Simulation summary

LAK on r2SCAN geometries gives 4H-SiC (space group P6₃mc) with 0.781% of the C atoms replaced by In (3.8×10²⁰ cm⁻³) (periodic array of neutral dopants, site beside 4 Si (hexagonal), at the undoped r2SCAN lattice, site symmetry 3m, no spin-orbit coupling) (remark: not checked against measurements; another form is close in energy, and other methods may prefer it) a calculated centroid of the lowest minority-spin in-gap impurity band above the VBM of 1.24 eV, a calculated bottom of the lowest-lying minority-spin impurity band within the bandgap, relative to the VBM of 1.21 eV, a calculated E_top − E_VBM of the lowest minority-spin in-gap impurity band of 1.26 eV, an electron occupation of the lowest spin-down (minority) impurity band in the gap of 100 %, an In contribution to the lowest impurity band within the band gap, minority-spin channel of 31 % and a fraction of the lowest minority-spin in-gap impurity band localized on the neighbors of In of 27 %.
HSE06 on r2SCAN geometries predicts that cubic BN (F-43m) containing 1.3×10²¹ cm⁻³ substitutional Cd on B sites (1.56% site fraction) (periodic array of neutral dopants, at the undoped r2SCAN lattice, no spin-orbit coupling) (remark: not checked against measurements; the valence band edge is ill-defined) has a calculated centroid of the lowest minority-spin in-gap impurity band above the VBM of 0.45 eV, a calculated bottom of the lowest-lying minority-spin impurity band within the bandgap, relative to the VBM of 0.31 eV, a calculated E_top − E_VBM of the lowest minority-spin in-gap impurity band of 1.08 eV, an electron occupation of the lowest spin-down (minority) impurity band in the gap of 89 %, a Cd contribution to the lowest impurity band within the band gap, minority-spin channel of 25 % and a fraction of the lowest minority-spin in-gap impurity band localized on the neighbors of Cd of 48 %.
TASK on r2SCAN geometries predicts that cubic BN (F-43m) containing 5.3×10²¹ cm⁻³ substitutional Cd on B sites (6.25% site fraction) (periodic array of neutral dopants, at the undoped r2SCAN lattice, no spin-orbit coupling) (remark: not checked against measurements; its carriers are neither clearly free nor bound; the valence band edge is ill-defined) has a calculated centroid of the lowest minority-spin in-gap impurity band above the VBM of 0.16 eV, a calculated bottom of the lowest-lying minority-spin impurity band within the bandgap, relative to the VBM of -0.06 eV, a calculated E_top − E_VBM of the lowest minority-spin in-gap impurity band of 0.96 eV, an electron occupation of the lowest spin-down (minority) impurity band in the gap of 96 %, a Cd contribution to the lowest impurity band within the band gap, minority-spin channel of 24 % and a fraction of the lowest minority-spin in-gap impurity band localized on the neighbors of Cd of 47 %.